PtCo<sub>2</sub>Ni<sub>2</sub>Si<sub>10</sub> (R3m, no. 160), at 3 GPa by r²SCAN -> lattice parameter along the a axis 3.792 angstrom, lattice parameter c 47.34 angstrom, ρ<sub>calc</sub> 6.009 g/cc, mean NN distance 2.281 angstrom, average Pt-site bond length (8 nearest neighbors) 2.458 angstrom
LiLuO<sub>2</sub> (I4<sub>1</sub>/amd, no. 141), -0.75% equibiaxial strain in (110) by HSE06 -> lattice parameter along the a axis 4.354 angstrom, lattice parameter c 10.09 angstrom, ρ<sub>calc</sub> 7.428 g/cc, mean NN distance 2.193 angstrom, d<sub>min</sub>(Lu–first shell) 2.193 angstrom, distance from lutetium to the furthest atom in its first coordination sphere 2.258 angstrom [lab value: unstrained LiLuO2 (α-RELiO2 (α-FeLiO2 type), I41/amd): a = 4.37, c = 9.995 Å]
MgAgZn<sub>2</sub>Se<sub>4</sub> (Ama2, no. 40) by r²SCAN -> lattice parameter along the a axis 8.111 angstrom, length of lattice vector b 8.292 angstrom, lattice parameter c 11.62 angstrom, ρ<sub>calc</sub> 4.918 g/cc, mean NN distance 2.471 angstrom
Mg2Zn3S4Se (I-4m2) by PBEsol -> lattice parameter along the a axis 3.894 angstrom, lattice parameter c 27.84 angstrom, ρ<sub>calc</sub> 3.554 g/cc, mean NN distance 2.377 angstrom